We ran DFT (r2SCAN) on Au$_2$Sr$_2$SSeF$_2$ (P4mm, tetragonal) and found that its cell volume per atom is 19.3 Å^3/atom.
When Ru$_4$W$_3$Ta$_2$ (P$\bar{3}$m1, trigonal) is calculated with LAK (remark: doubtful: it includes the strain energy of another functional's geometry), the formation enthalpy is 0.00 eV per atom.
When NiO$_2$F (C222$_1$, orthorhombic) is calculated with DFT (PBEsol) (remark: without LO-TO splitting), the maximum zone-center phonon frequency (no LO-TO splitting) is 1075 cm-1.
When Pb$_2$SrTl$_2$Se$_4$ (C2/m, monoclinic) is calculated with r2SCAN0, the calculated bandgap energy is 2.12 eV.
When Ta3RuN4 (P-6m2) is calculated with r2SCAN-L, the cell volume per atom is 10.9 Å^3/atom.
When Ga$_2$InPd$_2$Sc (P$\bar{3}$m1, trigonal) is calculated with PBEsol+DMFT, the highest long-lived on-site d-electron moment in the paramagnetic (PM) phase is 0.018 μ_B, the maximum equal-time d-shell moment is 0.735 μ_B and the quasiparticle mass renormalisation is 1.009.
When ZnBeSeTe (Pmm2, orthorhombic) (+1.2% uniaxial strain along [001]) is calculated with DFT (PBEsol), the energy relative to the unstrained structure is 0.599 meV per atom and the σ$_{uniaxial}$ (tensile > 0) is 0.766 GPa.
When wurtzite zinc sulphide (+2.4% uniaxial strain along [11-20], other dimensions held) is calculated with HSE06+BSE, the n at 589 nm including e–h interaction is 2.617. When unstrained ZnS (phase not stated) is measured, the refractive index is 2.26 (below the gap).